- cubic boron nitride (No. 216), Si_B–V_B, charge +1, spin 3/2, about Cs symmetry, nucleus: N with 3 B at 1.52 to 1.53 Å, 2.85 Å from the atom with the most spin, mean of 2 alike: DD-PBE0 on HSE06 geometries isotropic ¹⁴N hyperfine coupling a 14.9 MHz, axial ¹⁴N hyperfine coupling b (A∥ = a + 2b) 12.1 MHz, quadrupole coupling eQVzz/h of ¹⁴N 2.90 MHz, net spin on the atom (in its Voronoi cell) 0.687 electrons
- wurtzite AlN (P63mc), Ge on Al's site next to Ge on Al's site, charge -1, spin 1/2, about Cs symmetry, nucleus: N with 3 Al at 1.81 to 1.93 Å and 1 Ge at 1.88 Å, 1.88 Å from the atom with the most spin: DD-PBE0 on HSE06 geometries (remark: this charge is never the stable one) isotropic ¹⁴N hyperfine coupling a 19.9 MHz, axial ¹⁴N hyperfine coupling b (A∥ = a + 2b) 5.46 MHz, quadrupole coupling eQVzz/h of ¹⁴N -2.21 MHz, net spin on the atom (in its Voronoi cell) 0.117 electrons
- gallium nitride, Be_Ga–F_i, charge -1, spin 1/2, about Cs symmetry, nucleus: N with 4 Ga at 1.92 to 1.97 Å, 2.75 Å from the atom with the most spin, mean of 2 alike: PBEsol on HSE06 geometries isotropic ¹⁴N hyperfine coupling a 2.58 MHz, axial ¹⁴N hyperfine coupling b (A∥ = a + 2b) 1.24 MHz, quadrupole coupling eQVzz/h of ¹⁴N -0.64 MHz, net spin on the atom (in its Voronoi cell) 0.019 electrons